Computed values

bare Ni(111), ordered monolayer of the phosphonic acid C2H7O3P (R-PO(OH)2 → RPO3H* + ½ H2, R = ethyl), 3.21 molecules per nm², 1 per cell; rev-vdW-DF2 (remark: this kind of calculation missed its lab check); height of the monolayer's topmost atom above that of the uncoated surface, excluding hydrogen atoms 4.4 Å
H₃PO₄-mediated Si–O bond scission in the SiGe model cluster SiH₂(GeH₃)-OH in water, direct mechanism with no adduct intermediate, 3 additional explicit waters, etchant concentration 1 mol/L; r2SCAN-D4/SMD//B3LYP-D4 (remark: this method missed its lab check; the change with temperature is unreliable); log10 k (Eyring, per bond, k in s⁻¹, 80 °C, 1 M etchant) 2.4; log10 k (Eyring, per bond, k in s⁻¹, 160 °C, 1 M etchant) 2.5
Hf(CH₃NCH₂) adsorbed on the Si-terminated HfSi(210) surface (b < c < a); rev-vdW-DF2; d(Hf_ads–Si_surf), shortest 2.57 Å; shortest bond from adsorbate Hf to surface Hf 3.06 Å; d(C_ads–Hf_surf), shortest 2.46 Å; d(H_ads–Hf_surf), shortest 2.33 Å; d(Hf–C) in the adsorbate 2.30 Å; d_max(C-H) within the adsorbate 1.13 Å
loss of one F atom from adsorbed AlF₂ to the surface, forming AlF* and F*, on Al-terminated NiAl(100); RPBE//rev-vdW-DF2; Ea from the adsorbed reactant 0.36 eV
zinc blende CdTe, defect pair of a vacancy on the tellurium sublattice and substitutional indium on the cadmium site, charge -1, atom: In with 3 Te at 3.10 to 3.16 Å and 2 Cd at 3.66 Å, part of the defect; HSE06 ΔSCF on r2SCAN geometries (remark: such values missed their lab check, which had only other elements); ΔEB(In 3d) relative to In_Cd (q = +1) -1.50 eV
Ta(110) with 3.3 Br per nm² on its terrace, etch step *TaBr2 + *Br → TaBr3(g) (the Ta is an adatom, and takes Br from the terrace), 1.23 nm² cell; rev-vdW-DF2//r2SCAN+rVV10 (remark: not checked against measurements; other bonds change too); forward activation energy 0.81 eV; activation energy of the reverse reaction, measured from an intermediate 0.33 eV
gaseous TeCl(NEt2), name: chloro(diethylamido)tellurium; G0W0@ωB97X-D3(BJ)//ωB97X-D3(BJ) (remark: not checked against measurements); IE of occupied level 20, numbered from the top with degenerate levels merged 28.1 eV
amorphous In-Zn-O with In:Zn = 1:2, Zn atom (bonded to 4 O; 2.02 Å from the defect) at an O vacancy (charge +2; the missing O was bonded to 4 Zn; nearest metals Zn at 2.0 Å, Zn at 2.4 Å, Zn at 2.8 Å, Zn at 2.8 Å and Zn at 3.1 Å); DFT-r2SCAN (remark: not checked against measurements; a learned potential made the glass; includes a lasting rearrangement of the glass; without the cell's charged background, about 0.2 eV higher per unit of positive charge; with the core hole its sign may differ); initial-state Zn 1s core-level shift (CLS) from the mean Zn binding energy in the defect-free film 0.45 eV; initial-state contribution to the Zn 1s binding energy shift, referenced to the same atom with no defect present 0.35 eV
amorphous InGaZnO_x (In/Ga/Zn molar ratio 1/4/1), O atom (bonded to 1 In and 2 Ga; 3.01 Å from the defect) at an O vacancy holding two H (charge +2; as one H on metal and a hydroxyl; the missing O was bonded to 1 In, 1 Ga and 1 Zn; nearest metals Ga at 2.0 Å, In at 2.2 Å, Zn at 2.2 Å, Ga at 3.2 Å and Ga at 3.8 Å); DFT-r2SCAN (remark: not checked against measurements; a learned potential made the glass; without the cell's charged background, about 0.2 eV higher per unit of positive charge; with the core hole its sign may differ); initial-state O 1s core-level shift (CLS) from the mean O binding energy in the defect-free film 0.04 eV; initial-state contribution to the O 1s binding energy shift, referenced to the same atom with no defect present -0.41 eV
the reaction Al(CH3)2Cl* → Al(CH3)2* + Cl* on Al-terminated RuAl(100) precovered with 6.5 CH3 per nm², 1.07 nm² cell; RPBE//rev-vdW-DF2 (remark: the saddle has no imaginary mode on a rigid slab; the layer rearranges into a higher form than its reference, and a lower one may exist); Ea,app (from the gas-phase reactant) 2.60 eV
Ag segregated at the Σ5 (310)[001] symmetric tilt grain boundary in bcc W, one solute per 0.79 nm² of GB, occupying the most loosely packed W site; DFT-r2SCAN (remark: this method missed its lab check); impurity segregation energy with respect to the substitutional position in bulk W (negative = attractive) -0.80 eV
single Al adatom at an A step (with a square microfacet) of Zr(0001); transition-state theory on RPBE with PBEsol's prefactor (remark: the same calculation in r2SCAN+rVV10 missed its lab check on barriers; the slab's magnetism may be an artefact); Γ_edge per path for hops along the step foot at 25 °C 64000 s⁻¹; Γ_edge per path for hops along the step foot at 100 °C 2.4e+06 s⁻¹; Γ_edge per path for hops along the step foot at 250 °C 1.5e+08 s⁻¹; Γ_edge per path for hops along the step foot at 400 °C 1.5e+09 s⁻¹